Formula  Symmetry  System  Method  Remark  Result
trimolybdenum silicide (Mo$_3$Si)  Pm$\bar{3}$n  suspended (100)-oriented film, 1.41 nm in thickness,, 11-layer slab, Mo/Si-terminated on both sides, transport along the lower-conductivity in-plane <100> direction at 300 K  PBEsol on rescaled r2SCAN geometries  not checked against measurements  ballistic conductance per width 13.1 G₀/nm; ballistic conductance per cross-sectional area 0.728 ×10¹⁵ S/m²; ratio to the bulk's ballistic conductance per area 0.898; ratio to the bulk's conductivity (at the same constant relaxation time) 0.546
m-zirconia  -  N incorporated on the O sublattice paired with Si incorporated on the Zr sublattice, charge +2, spin 1/2, on the O site with 3 Zr at a mean 2.09 Å, about C1 symmetry, nucleus: O with 1 N at 1.36 Å and 2 Zr at 2.08 to 2.20 Å, 1.36 Å from the atom with the most spin  PBEsol on HSE06 geometries  -  isotropic ¹⁷O hyperfine coupling a -7.51 MHz; axial ¹⁷O hyperfine coupling b (A∥ = a + 2b) -32.0 MHz; quadrupole coupling eQVzz/h of ¹⁷O -9.89 MHz; net spin on the atom (in its Voronoi cell) 0.191 electrons
niobium carbide (NbC)  Fm$\bar{3}$m  B bound to the C vacancy, vacancy creation plus B insertion beside 6 Nb, B$_2$H$_6$ dissociating to supply B and give off H$_2$, removed C at the pure element's chemical potential  PBEsol on rescaled r2SCAN geometries  not checked against measurements; the defect's cell may have distorted, which slightly raises its energy  solution energy (without zero-point energy) 0.24 eV; solution energy (with zero-point energy from r2SCAN) -0.07 eV
ruthenium (Ru)  P6$_3$/mmc  Sn randomly substituted for Ru, defect-to-lattice-site ratio 12.0:100  r2SCAN on PBEsol geometries  -  rough share of the projected density of states at the Fermi level (on Ru) 97 %; rough share of the projected density of states at the Fermi level (on Sn) 3 %
solid Ti(C12H21Si)2(NH2) (C12H21Si has SMILES Cc1c(C)c([Si](C)(C)C)[c-](C)c1C)  -  crystal of discrete molecules packed in P$\bar{1}$, 2 f.u. in the primitive cell  r2SCAN-D4//rev-vdW-DF2  the same calculation in rev-vdW-DF2 missed its lab check on differences between like compounds  static sublimation energy (no vibrations) 132.6 kJ/mol; sublimation enthalpy at 298 K (estimated as the static energy minus 2RT) 127.6 kJ/mol; D4 dispersion part of the static sublimation energy 95.6 kJ/mol
O interstitial adjacent to the As-terminated In$_{0.5}$Ga$_{0.5}$As(001)/Al$_2$O$_3$ interface  -  0.2 Å into the In0.5Ga0.5As from interface 1, the upper As-terminated (001) face of In0.5Ga0.5As against Al2O3, bonded to 1 Al + 1 As at charge +2, bonded to 1 Al + 1 As at charge 0  HISS  one site in one model; one charge is only metastable; includes a wider rearrangement of the stack; the same calculation in HSE06 missed its lab check  transition level above valence band of In0.5Ga0.5As (+2/+1) -0.16 eV; transition level above valence band of In0.5Ga0.5As (+2/0) -0.10 eV; transition level above valence band of In0.5Ga0.5As (+1/0) -0.03 eV
α-cristobalite SiO$_2$(101) terminated by 4.9 non-geminal single silanol groups per nm²  -  reaction O-Mn(EtCp)* + H2 → O-MnH* + EtCpH (co-reactant's ligand exchange; following O-H* + Mn(EtCp)2 → O-Mn(EtCp)* + EtCpH; the grafted Mn is bonded to one O and one OH of the surface), surface supercell of 1.63 nm²  r2SCAN+rVV10  -  length of the new Mn-H bond in the product 1.68 Å
HfO$_2$ layer on the (001) surface of silicon  -  O atom (bonded to 1 Si at 1.63 Å and 1 Hf at 1.98 Å with an angle of 148°; 3.2 Å from the defect's centre; 0.9 Å into the amorphous HfO2 from the interface) at a Si dangling bond (backed by three Si) (charge -1; 0.3 Å into the Si from the interface) in a stack  HSE06 ΔSCF  atoms' shifts narrowly missed their lab check; one small model of the interface  core-level O 1s binding-energy shift (relative to the same atom without the defect) -0.36 eV
monoclinic gallium oxide  -  Al incorporated on the Ga sublattice paired with Be incorporated on the Ga sublattice, charge +1, spin 1, on the Ga site with 4 O at a mean 1.84 Å and the Ga site with 6 O at a mean 2.00 Å, about C1 symmetry, nucleus: O with 3 Ga at 1.87 to 1.98 Å, 4.65 Å from the atom with the most spin  r2SCAN on HSE06 geometries  -  quadrupole coupling eQVzz/h of ¹⁷O 1.13 MHz; net spin on the atom (in its Voronoi cell) 0.236 electrons
GaN(10$\bar{1}$0) with one OH on each top Ga and one H on each top N  -  recoil ejection of NH from the surface, T = 0 K, supercell area 0.99 nm², outward normal recoil of the whole NH species, with its N atom 2.22 Å deeper than the topmost atom and 3 N–Ga bonds to the surface  HSE06 on r2SCAN geometries  not checked against measurements  frozen-atom removal energy (to take neutral NH far away with every atom frozen) 6.54 eV
amorphous phase of In-Ga-Zn-O with 1:4:1 cation stoichiometry  -  O atom (bonded to 1 In, 2 Ga and 1 Zn; 2.93 Å from the defect) at interstitial H (charge +1; as a hydroxyl; nearest metals Ga at 2.5 Å, Ga at 2.6 Å, Ga at 2.6 Å, Ga at 3.1 Å and Ga at 3.2 Å)  LAK on r2SCAN geometries  such values missed their lab check; a learned potential made the glass  quadrupole coupling C_Q of ¹⁷O 3.74 MHz
SiH$_3$N(CH$_3$)$_2$ on the Si-terminated (111) surface of CoSi$_2$ precovered with 9.0 Cl/nm²  -  A = 1.12 nm²  RPBE//rev-vdW-DF2  the same calculation in rev-vdW-DF2 missed its lab check on clean surfaces; the surface itself rearranges; may include a further rebuilding of the surface; it binds differently on the clean surface  change in adsorption energy from the clean surface (positive if weaker) 0.07 eV
a Si dangling bond (backed by three N) near the interface of Si3N4 on the polar faces of Al0.25Ga0.75N  -  1.0 Å into the amorphous Si3N4 from interface 2, the N face, (000-1), of Al0.25Ga0.75N against Si3N4, total charge 0, reaction: Si-H + H′2 → Si-H′ + HH′  r2SCAN  one path at one site in one model; not checked against measurements  energy of the initial state relative to the neutral passivated site alone and H2 in the gas 0.83 eV; energy of the transition state relative to the neutral passivated site alone and H2 in the gas 2.57 eV; energy of the final state relative to the neutral passivated site alone and H2 in the gas 0.14 eV
second TS in the aqueous Ga-N bond-breaking reaction between HCl and the GaCl$_2$(H$_2$O)-NH$_2$ cluster model of GaN  -  3 further explicit waters, etchant at 1 mol/L, its parts already together, a path on which the metal first binds the new group; at this point: Ga-N breaks and H transfer  ωB97M-V/SMD//B3LYP-D4  -  Ga-N Wiberg bond order (bond to the leaving group) 0.15
perovskite-phase NaTaO$_3$  -  (110) thin film, 0% in-plane biaxial strain, P$\bar{1}$, pseudocubic setting with a ≤ b, single domain, clamped cell, 0 K  r2SCAN+rVV10 with PBEsol's Born charges and ε∞  this method missed its lab check; its force constants are noisier than usual; the soft mode is very sensitive to the pseudopotentials  mean static permittivity 180; static permittivity normal to the film 139; static permittivity along a 251; static permittivity along b 158; static permittivity along c 130
pristine CaO(100) surface  -  reaction Ca* + 2 HCl(g) + pyridine(g) → Ca vacancy holding 2 H + CaCl2(py)(g) (py = pyridine) at a top Ca atom (originally bonded to 5 O), cell area 1.37 nm²  r2SCAN+rVV10  not checked against measurements  overall reaction energy per atom removed -1.13 eV